Calculated properties

[DFT-PBEsol] rhombohedral ordered InP0.4As0.6(11-20) surface (R3m), 4.2 Å thick film: surface energy = 0.49 J/m2
[WC] L12 LaPb3(111) surface (Pm-3m), 8.6 Å thick film (remark: doubtful: it includes the strain energy of another functional's geometry): surface energy = 0.59 J/m2
[DFT (r2SCAN)] In3As2Sb (P3m1), (11-20) surface, 8.8 Å film (remark: doubtful: it includes the strain energy of another functional's geometry): surface energy = 0.47 J/m2
[DFT-PBEsol] trigonal MoSiC2(11-20) surface (P3m1), 9.3 Å thick film: surface energy = 2.17 J/m2
[DFT-PBE] trigonal WMo2(11-20) surface (P-3m1), 11.2 Å thick film: surface energy = 2.95 J/m2
[DFT (LDA)] monoclinic ordered Cs0.2K0.8(010) surface (C2/m), 11.0 Å thick film: surface energy = 0.12 J/m2
[PET-OMat-S (machine-learned potential)] tetragonal LaFe2Ge2(101) surface (I4/mmm), 3.8 Å thick film: surface energy = 1.30 J/m2
[DFT (LDA)] cubic ScGa(110) surface (Pm-3m), 9.5 Å thick film (remark: doubtful: it includes the strain energy of another functional's geometry): surface energy = 1.45 J/m2